Calculated properties

At the HSE06 hybrid DFT level, an iridium-on-aluminum substitution in alpha-Al2O3 (charge state +2, total spin 1, approximate point group C1) shows a combined contribution of all aluminum atoms to the net spin magnetisation of 0.03 electrons, a combined contribution of all iridium atoms to the net spin magnetisation of 1.22 electrons and a combined contribution of all oxygen atoms to the net spin magnetisation of 0.75 electrons.